Computed values

| Compound | Symmetry | Theory | Result |
|---|---|---|---|
| InCdAsS | R3m | G0W0 with the Wannier-Mott model (from r²SCAN) | energy of the lowest direct exciton by G0W0 and the Bethe-Salpeter equation 0.95 eV |
| SiPN3 | P2_1 | G0W0 with the Bethe-Salpeter equation (from r²SCAN) | energy of the lowest direct exciton by G0W0 and the Bethe-Salpeter equation 6.16 eV; theoretical binding energy of the exciton that the optical gap counts 0.65 eV |
| GaP3O9 | P-6c2 | G0W0 with the Bethe-Salpeter equation (from r²SCAN) | energy of the lowest direct exciton by G0W0 and the Bethe-Salpeter equation 7.85 eV; theoretical binding energy of the exciton that the optical gap counts 1.22 eV |
| WCa2PN5 | P2 | G0W0 with the Bethe-Salpeter equation (from r²SCAN) | energy of the lowest direct exciton by G0W0 and the Bethe-Salpeter equation 3.14 eV; theoretical binding energy of the exciton that the optical gap counts 0.57 eV |
| layered antiperovskite Li7O2Br3 | I4/mmm | G0W0 with the Bethe-Salpeter equation (from r²SCAN) | energy of the lowest direct exciton by G0W0 and the Bethe-Salpeter equation 6.73 eV; theoretical binding energy of the exciton that the optical gap counts 0.73 eV |
| Y(BH4)Br2 | C2/c | G0W0 with the Bethe-Salpeter equation (from r²SCAN) | energy of the lowest direct exciton by G0W0 and the Bethe-Salpeter equation 5.29 eV; theoretical binding energy of the exciton that the optical gap counts 1.09 eV |
| RbNa2BO3 | Pmmn | G0W0 with the Bethe-Salpeter equation (from r²SCAN) | energy of the lowest direct exciton by G0W0 and the Bethe-Salpeter equation 5.78 eV; theoretical binding energy of the exciton that the optical gap counts 0.98 eV |
| HfK2S3 | Fddd | G0W0 with the Bethe-Salpeter equation (from r²SCAN) | energy of the lowest direct exciton by G0W0 and the Bethe-Salpeter equation 3.31 eV; theoretical binding energy of the exciton that the optical gap counts 0.57 eV |